First-principles data

| Compound | Symmetry | Theory | Result |
|---|---|---|---|
| trigonal Al6As2PSb3 | P31m | r2SCAN | hole mass (harmonic mean over directions) 0.273 m_e; shear modulus (Hill average) 37.43 GPa; Young's modulus (Hill average) 94.20 GPa; highest zone-centre vibration of the computed cell 402.9 cm⁻¹; energy of mixing from Al2AsSb and Al2PSb in the P3m1 structure -0.989 meV/atom |
| monoclinic In2STe2 | Cm | LDA | density of states within about 0.4 eV of the Fermi level 0.163 states/eV per atom |
| 3R-tungsten disulphide | R3m | PBE+D3(BJ) | mean electron mass 0.53 m_e |
| trigonal CoCuSn2 | P-3m1 | PBEsol | lowest optical phonon at the zone centre (negative if imaginary) 135.9 cm⁻¹ |